Simulation summary

Ca2Y3H13 (space group #12), element: H, temperature: 600, vacancies: 2 by PET-MAD, by classical dynamics → log10 of the H tracer diffusion coefficient (or its upper bound) at 600 K with 2% H vacancies, from MD with a universal interatomic potential -5.94 cm²/s, log10 partial ionic conductivity of hydrogen at 600 K with 2% of H sites unoccupied (MD with a universal ML force field, value or upper bound) -0.40 S/cm, activation energy for H diffusion with 2% H vacancies from MD with a universal potential 0.44 eV